First-principles data

1. LaRuIrAsP (space group C222₁): r2SCAN+SOC volume per atom 18.7 Å3/atom
2. LaCuNb2O7Br (space group P4/mmm): PBEsol volume per atom 14.6 Å3/atom
3. WPO₄F (space group C2/c): r2SCAN volume per atom 13.2 Å3/atom
4. ordered Cd₀.₈Zn₀.₂S₀.₂Te₀.₂Se₀.₆ (space group C2), +2.4% uniaxial strain along [010]: Stillinger-Weber (force field) volume per atom 27.5 Å3/atom